DFT results

ThNi$_{2}$ (10$\bar{1}$1) [P6/mmm] on top of aluminum nitride (10$\bar{1}$0) [P6$_{3}$mc] by r2SCAN+rVV10 with HSE06 band edges (remark: this method failed a lab check: a barrier's change between two metals on one substrate) -> electron barrier 2.86 eV, hole barrier 2.78 eV
Rh(001) on SiO2(001) (α-cristobalite structure) by r2SCAN+rVV10 with HSE06 band edges -> electron barrier 3.81 eV
MgAg (110) [Pm$\bar{3}$m] on top of calcium oxide (100) [Fm$\bar{3}$m], coincidence cell 2 by r2SCAN+rVV10 with HSE06 band edges (remark: this method failed a lab check: a barrier's change between two metals on one substrate) -> electron barrier 1.95 eV, hole barrier 3.37 eV
barium on an indium arsenide (110) substrate by r2SCAN with HSE06 band edges (remark: this method failed a lab check: a barrier's change between two contacts on one III–V crystal; this method failed a lab check: a barrier's change between two nitrides or other such compounds on Si or Ge) -> electron barrier -0.384 eV, hole barrier 0.633 eV
P63/mmc Ru(0001) on P-3m1 La2O3(0001) by r2SCAN+rVV10 with HSE06 band edges (remark: this method failed a lab check: a barrier's change between two metals on one substrate) -> electron barrier 2.31 eV, hole barrier 2.97 eV
titanium digermanide on a cadmium selenide (10$\bar{1}$0) substrate by r2SCAN with HSE06 band edges (remark: this method failed a lab check: a barrier's change between two contacts on one III–V crystal; this method failed a lab check: a barrier's change between two nitrides or other such compounds on Si or Ge) -> electron barrier -0.165 eV, hole barrier 1.58 eV
Sc$_{5}$Si$_{3}$ (0001) [P6$_{3}$/mcm] on top of thorium dioxide (111) [Fm$\bar{3}$m] by r2SCAN+rVV10 with HSE06 band edges (remark: this method failed a lab check: a barrier's change between two metals on one substrate) -> electron barrier 1.75 eV, hole barrier 4.29 eV
manganese arsenide (10$\bar{1}$1) [P6$_{3}$/mmc] on top of boron nitride (0001) [P6$_{3}$/mmc], coincidence cell 2 by r2SCAN+rVV10 with HSE06 band edges (remark: this method failed a lab check: a barrier's change between two metals on one substrate) -> electron barrier 1.35 eV, hole barrier 4.16 eV
PdCu$_{3}$ (110) [Pm$\bar{3}$m] on top of copper(I) iodide (110) [F$\bar{4}$3m] by r2SCAN+rVV10 with HSE06 band edges (remark: this method failed a lab check: a barrier's change between two metals on one substrate) -> electron barrier 1.96 eV, hole barrier 0.600 eV
P6/mmm ScB2(11-20) on 4H SiC(11-20) by r2SCAN+rVV10 with HSE06 band edges (remark: this method failed a lab check: a barrier's change between two metals on one substrate) -> electron barrier 1.28 eV, hole barrier 1.86 eV
titanium nitride (100) [Fm$\bar{3}$m] on top of Ga$_{4}$GeO$_{8}$ (20$\bar{1}$) [C2/m] by r2SCAN+rVV10 with HSE06 band edges (remark: this method failed a lab check: a barrier's change between two metals on one substrate) -> electron barrier -0.335 eV, hole barrier 4.58 eV
silver (100) [Fm$\bar{3}$m] on top of Cu$_{2}$ZnSiTe$_{4}$ (001) [I$\bar{4}$2m] by r2SCAN+rVV10 with HSE06 band edges (remark: this method failed a lab check: a barrier's change between two metals on one substrate) -> electron barrier 0.357 eV, hole barrier 0.521 eV
Hf$_{3}$Te$_{2}$ (001) [I4/mmm] on top of sodium bromide (100) [Fm$\bar{3}$m] by r2SCAN+rVV10 with HSE06 band edges (remark: this method failed a lab check: a barrier's change between two metals on one substrate) -> electron barrier 2.69 eV, hole barrier 2.65 eV
tantalum carbide (100) [Fm$\bar{3}$m] on top of zinc antimonate (100) [P4$_{2}$/mnm] by r2SCAN+rVV10 with HSE06 band edges (remark: this method failed a lab check: a barrier's change between two metals on one substrate) -> electron barrier -0.339 eV, hole barrier 3.15 eV
yttrium disilicide (103) [I4$_{1}$/amd] on top of KSmS$_{2}$ (10$\bar{1}$4) [R$\bar{3}$m] by r2SCAN+rVV10 with HSE06 band edges (remark: this method failed a lab check: a barrier's change between two metals on one substrate; 4f levels left out) -> electron barrier 0.798 eV, hole barrier 2.29 eV
Fm-3m Co2FeAl(100) on Fm-3m CaS(100) by r2SCAN+rVV10 with HSE06 band edges (remark: this method failed a lab check: a barrier's change between two metals on one substrate) -> electron barrier 0.629 eV, hole barrier 2.77 eV